We ran DFT (PBEsol) on Ta interstitial migration in hexagonal La2O3 (path: the lowest for long-range travel within one plane, charge +2) (remark: a rival form or path lies close; not checked against measurements) and found that its migration volume (positive if pressure raises the barrier) is 15.9 Å³.
When S migration by the vacancy mechanism in anatase TiO2 (I41/amd) (path: the lowest for long-range travel, on O's site, paired with a vacancy of O, charge +2) is calculated with HSE06 hybrid DFT (remark: a rival form or path lies close; not checked against measurements), the migration volume (positive if pressure raises the barrier) is 3.4 Å³, the slope of the migration barrier with tensile biaxial strain in the (001) plane is 53 meV/%, the slope of the migration barrier with tensile strain under uniaxial stress along [100] (minimum over orientations) is -32 meV/% and the slope of the migration barrier with tensile strain under uniaxial stress along [100] (maximum over orientations) is 74 meV/%.
We ran HSE06 hybrid DFT on Mo interstitial migration in zinc-blende GaAs (path: the lowest for long-range travel, charge +2) (remark: a change of spin could lower the barrier; the same calculation in r2SCAN missed its lab check) and found that its migration volume (positive if pressure raises the barrier) is 15.3 Å³, its slope of the migration barrier with tensile biaxial strain in the (001) plane (minimum over orientations) is -88 meV/%, its slope of the migration barrier with tensile biaxial strain in the (001) plane (maximum over orientations) is -62 meV/%, its slope of the migration barrier with tensile strain under uniaxial stress along [110] (minimum over orientations) is -47 meV/% and its slope of the migration barrier with tensile strain under uniaxial stress along [110] (maximum over orientations) is -14 meV/%.
We ran DFT (PBEsol) on Cl migration by the vacancy mechanism in cubic Y2O3 (Ia-3) (path: the lowest for long-range travel, on O's site, paired with a vacancy of O, charge +1) (remark: a change of spin could lower the barrier; a rival form or path lies close; not checked against measurements) and found that its migration volume (positive if pressure raises the barrier) is 1.8 Å³, its slope of the migration barrier with tensile biaxial strain in the (001) plane (minimum over orientations) is -87 meV/%, its slope of the migration barrier with tensile biaxial strain in the (001) plane (maximum over orientations) is 51 meV/%, its slope of the migration barrier with tensile strain under uniaxial stress along [110] (minimum over orientations) is -91 meV/% and its slope of the migration barrier with tensile strain under uniaxial stress along [110] (maximum over orientations) is 80 meV/%.